monoclinic HfO2 in P21/c, Br on O's site, charge +1, on the O site with 3 Hf at 2.04 to 2.14 Å, atom: Hf with 6 O at 2.03 to 2.23 Å and 1 Br at 2.69 Å, 2.7 Å from the defect by r2SCAN meta-GGA -> Bader charge of Hf (ground state) 2.60 e, change in the Bader charge of Hf (from the perfect crystal) -0.05 e